DFT results

BaSrIn2O5 (space group Cc), +1.5% [100] uniaxial strain by r2SCAN → calculated band gap Eg 1.44 eV
YScAlN3 (space group Imm2), +2.4% [001] uniaxial strain by PBEsol → lattice parameter along the a axis 3.135 Å, b lattice parameter 4.593 Å, c 9.668 Å, density 4.839 g cm⁻³, mean nearest-neighbour (NN) spacing 2.166 Å, d_min(Y–first shell) 2.298 Å
beta-Si3N4, biaxially strained by -0.75% in the (0001) plane by PET-MAD-S 1.6 (machine-learned potential) → E(ε) − E(0) 1.986 meV/atom, mean in-plane stress (negative in compression) -4.116 GPa
Li4AuCuSb2 (space group R3m), biaxially strained by +2% in the (0001) plane by PBEsol → E(ε) − E(0) 5.737 meV/atom, mean in-plane stress (negative in compression) 2.722 GPa
BeIn2SiC2 (space group P-6m2) by rev-vdW-DF2 → density 4.938 g cm⁻³, mean nearest-neighbour (NN) spacing 2.127 Å, lattice parameter along the a axis 3.145 Å, c 11.42 Å, In-site bond length averaged over the 6 nearest neighbours 2.750 Å
SnGe3O8 (space group C2/m) by LDA → density 6.531 g cm⁻³, mean nearest-neighbour (NN) spacing 1.895 Å, lattice parameter along the a axis 8.886 Å, b lattice parameter 5.927 Å, c 4.487 Å, lattice angle β of the conventional cell 90.78 °
FeCo7 (space group P4/mmm), -1.5% uniaxial strain along [100] by vdW-DF-C09 → net spin moment 1.70 μB per atom
FeCoPtNi (space group Pmmm) by optB88-vdW → DOS near EF (about ±0.2 eV) 0.740 states/eV per atom, average vF 3.608 10⁵ m/s, spin polarization near EF -49.79 %, Voigt–Reuss–Hill shear modulus 101.3 GPa, Young's modulus (Voigt–Reuss–Hill average) 262.2 GPa, largest atomic spin magnetic moment 2.932 μB